Calculated properties

When the Nb-Ti-Al compound NbTiAl$_{10}$ in P312, trigonal is calculated with DFT-LDA, the electronic density of states near the Fermi level (within about 0.4 eV) is 0.617 states/eV per atom.
We ran r2SCAN meta-GGA on the point defect Vac$_{\mathrm{Nb}}^{0}$ in titanium niobium carbide TiNbC in P3m1, trigonal (cell size N$_{atoms}$ = 27) and found that its electronic density of states near the Fermi level (within about 0.4 eV) is 0.746 states/eV per atom.
When the hafnium tungsten oxide HfW$_{3}$O$_{8}$ in Pmmm, orthorhombic is calculated with r2SCAN meta-GGA, the electronic density of states near the Fermi level (within about 0.4 eV) is 0.441 states/eV per atom.
When the hafnium niobium oxide HfNb$_{3}$O$_{8}$ in Pmmm, orthorhombic is calculated with DFT (PBEsol), the electronic density of states near the Fermi level (within about 0.4 eV) is 0.446 states/eV per atom.
We ran DFT (PBE) on the point defect Mg$_{\mathrm{Al}}$ in aluminum vanadium arsenide Al$_{3}$V$_{2}$As$_{3}$ in R32, rhombohedral (with 8.33% magnesium) and found that its electronic density of states near the Fermi level (within about 0.4 eV) is 0.568 states/eV per atom, its spin polarization around the Fermi energy is -4.08 %, its total spin magnetic moment of the cell is 10.88 μ_B and its largest single-site spin moment (m$_{max}$) is 1.425 μ_B.
We ran RPBE on a neutral C vacancy in BeTiCTe in R3m (28-atom cell) and found that its electronic density of states near the Fermi level (within about 0.4 eV) is 0.474 states/eV per atom.
When the point defect Sb$_{\mathrm{Te}}$ (site 3 of 4) in MoSeTe in Pm, monoclinic (with 12.5% antimony) is calculated with optB88-vdW, the electronic density of states near the Fermi level (within about 0.4 eV) is 0.409 states/eV per atom.
We ran r2SCAN meta-GGA on the titanium tantalum silicide TiTaSi$_{4}$ in P2/c, monoclinic and found that its electronic density of states near the Fermi level (within about 0.4 eV) is 0.267 states/eV per atom.
We ran DFT (PBE) on the point defect Hf$_{\mathrm{Ti}}$ in hcp titanium (with 6.25% hafnium) and found that its electronic density of states near the Fermi level (within about 0.4 eV) is 1.187 states/eV per atom.
When BaAg2As2 in I4/mmm is calculated with DFT (PBE), the electronic density of states near the Fermi level (within about 0.4 eV) is 0.353 states/eV per atom.
We ran revPBE on the manganese iron silicide Mn$_{3}$Fe$_{3}$Si$_{2}$ in P-6m2, hexagonal and found that its electronic density of states near the Fermi level (within about 0.4 eV) is 1.012 states/eV per atom, its spin polarization around the Fermi energy is -1.67 % and its largest single-site spin moment (m$_{max}$) is 1.547 μ_B.
We ran DFT (PBE) on the point defect N$_{\mathrm{O}}$ in silver(I,III) oxide (AgO) in P4$_{2}$/mmc, tetragonal (with 25% nitrogen) and found that its electronic density of states near the Fermi level (within about 0.4 eV) is 0.421 states/eV per atom.
When the point defect Vac$_{\mathrm{W}}^{0}$ (site 2 of 2) in tungsten molybdenum nitride W$_{2}$MoN$_{3}$ in Amm2, orthorhombic (cell size N$_{atoms}$ = 30) is calculated with DFT (PBEsol) (remark: doubtful: the average over energy may be far from the value at the Fermi level itself, and can even change the other way), the electronic density of states near the Fermi level (within about 0.4 eV) is 0.449 states/eV per atom.
We ran DFT-LDA on the point defect Cd$_{\mathrm{Ag}}$ in L12 Ag$_{3}$In (1 in every 24 substituted) and found that its electronic density of states near the Fermi level (within about 0.4 eV) is 0.300 states/eV per atom.
We ran DFT (PBE) on Tl$_{2}$VCS in P-6m2, hexagonal and found that its electronic density of states near the Fermi level (within about 0.4 eV) is 0.462 states/eV per atom, its spin polarization around the Fermi energy is 54.21 % and its largest single-site spin moment (m$_{max}$) is 1.001 μ_B.
We ran r2SCAN+D3(BJ) on WSiC$_{2}$ in P3m1, trigonal and found that its electronic density of states near the Fermi level (within about 0.4 eV) is 0.355 states/eV per atom.
We ran DFT (PBEsol) on the lithium iron phosphide LiFeP in P4/nmm, tetragonal and found that its electronic density of states near the Fermi level (within about 0.4 eV) is 0.501 states/eV per atom.
We ran DFT (PBE) on the hafnium indium nitride Hf$_{3}$InN$_{4}$ in Pm-3m, cubic (remark: doubtful) and found that its electronic density of states near the Fermi level (within about 0.4 eV) is 0.345 states/eV per atom.
We ran SCAN on the Ca-Sc-Pt compound CaScPt$_{4}$ in F-43m, cubic and found that its electronic density of states near the Fermi level (within about 0.4 eV) is 0.648 states/eV per atom.
We ran BLYP on the hafnium aluminum niobium carbide Hf$_{2}$Al$_{3}$NbC$_{6}$ in C2, monoclinic and found that its electronic density of states near the Fermi level (within about 0.4 eV) is 0.416 states/eV per atom.
We ran LDA (VWN) on nickel(II) oxide (NiO) in Fm-3m, cubic (remark: not the ground state) and found that its electronic density of states near the Fermi level (within about 0.4 eV) is 0.978 states/eV per atom and its largest single-site spin moment (m$_{max}$) is 0.000 μ_B. Measurements on it find an ordered moment of 1.9 μB (for Ni).
We ran BLYP on the Cu-Ru compound Cu$_{3}$Ru in Pm-3m, cubic and found that its electronic density of states near the Fermi level (within about 0.4 eV) is 0.960 states/eV per atom.
When the point defect Sc$_{\mathrm{Ti}}$ (site 1 of 2) in ordered TiSi$_{0.75}$Ge$_{0.25}$ in Cmmm, orthorhombic (with 12.5% scandium) is calculated with DFT (PBE), the electronic density of states near the Fermi level (within about 0.4 eV) is 0.665 states/eV per atom.
We ran DFT (PBEsol) on a neutral Ga vacancy in Cr2GaC MAX phase in P63/mmc (32-atom cell) and found that its electronic density of states near the Fermi level (within about 0.4 eV) is 0.859 states/eV per atom.